Computed values

r²SCAN predicts that an O atom (bonded to 3 In; 2.48 Å from the defect) at interstitial H (charge +1; as a hydroxyl; nearest metals Zn at 2.4 Å, In at 2.6 Å, Zn at 2.6 Å, Zn at 2.8 Å and In at 2.9 Å) in low-density amorphous structure of InGaZnO<sub>4</sub> at 5.24 grams per cubic centimetre (remark: not checked against measurements; a learned potential made the glass; without the cell's charged background, about 0.2 eV higher per unit of positive charge; with the core hole its sign may differ) has an initial-state O 1s binding-energy shift (relative to its element's mean in the defect-free film) of -0.15 eV and an initial-state O 1s binding-energy shift (relative to the same atom without the defect) of 0.35 eV.
r²SCAN predicts that an O atom (bonded to 3 In and 1 Ga; 2.75 Å from the defect) at an O vacancy (charge 0; the missing O was bonded to 3 In and 1 Zn; nearest metals Zn at 1.8 Å, In at 1.9 Å, In at 2.1 Å, In at 2.2 Å and In at 3.6 Å) in amorphous In-Ga-Zn-O (In:Ga:Zn = 2:1:1) (remark: not checked against measurements; a learned potential made the glass; includes a lasting rearrangement of the glass; with the core hole its sign may differ) has an initial-state O 1s binding-energy shift (relative to its element's mean in the defect-free film) of 0.20 eV and an initial-state O 1s binding-energy shift (relative to the same atom without the defect) of -0.14 eV.
r²SCAN gives an O atom (bonded to 1 In, 1 Ga and 1 Zn; 3.65 Å from the defect) at an O vacancy holding one H (charge +1; as H on metal; the missing O was bonded to 4 Zn; nearest metals Zn at 1.9 Å, Zn at 2.1 Å, Zn at 2.4 Å, Zn at 2.8 Å and Zn at 2.9 Å) in amorphous In-Ga-Zn-O (In:Ga:Zn = 1:1:4) (remark: not checked against measurements; a learned potential made the glass; without the cell's charged background, about 0.2 eV higher per unit of positive charge; with the core hole its sign may differ) an initial-state O 1s binding-energy shift (relative to its element's mean in the defect-free film) of -0.12 eV and an initial-state O 1s binding-energy shift (relative to the same atom without the defect) of 0.05 eV.